Computed values

| Crystal | Space group | Functional | Result |
|---|---|---|---|
| tetragonal Ta2YCsO7 | #123 | DFT (r2SCAN) | mass density 6.84 g cm⁻³; E_coh per atom 6.83 eV per atom |
| tetragonal Ru2Re2EuB4 | #81 | DFT (PBE) | total magnetic moment per atom 0.00 μB/atom |
| 6H-Ru2YBa3O9 | - | DFT (r2SCAN) | total magnetic moment per atom 0.00 μB/atom |
| trigonal Rh3TeBr7 | #156 | hybrid DFT (HSE06) | calculated minimum direct band gap 2.20 eV |
| monoclinic FeCoNa2O4 | #10 | DFT (r2SCAN) | mass density 4.70 g cm⁻³; signed distance to the hull of all other phases (positive above) 53 meV per atom; E_coh per atom 4.50 eV per atom |
| rhombohedral Na2Sr8Si3Bi2 | #166 | DFT (r2SCAN) | mass density 3.64 g cm⁻³; E_coh per atom 2.94 eV per atom |
| Y2ScAlO6 | P21/c | DFT (r2SCAN) | mean atomic volume 11.2 Å3/atom |
| orthorhombic CdPtSc | #63 | DFT (r2SCAN) | B0 115 GPa |
| monoclinic Mn3Ni2O8 | #12 | hybrid DFT (HSE06) | maximum atomic magnetic moment μ_max 2.58 μB; saturation magnetization 0.45 T; FM stabilisation energy against the most favourable competing order -55 meV per magnetic atom |
| orthorhombic KRbCsTe3 | #38 | HSE06, on r2SCAN+rVV10's cells | rate of change of the HSE06 band gap with pressure -145.6 meV per GPa |
| tetragonal Mn4Si | #87 | DFT (r2SCAN) | mean atomic volume 13.3 Å3/atom |
| orthorhombic AuLaAs2 | #62 | DFT (r2SCAN) | mean atomic volume 22.8 Å3/atom |